Simulation summary

We ran r2SCAN on the (100) surface of AuAsTe (C2/m) (11.5 Å film) and found that its work function φ is 4.5 eV.
When the (110) surface of RuPdP (F-43m) (9.8 Å film) is calculated with HSEsol, the mean density of states in a window of roughly ±0.2 eV centred on EF is 0.315 states/eV per atom.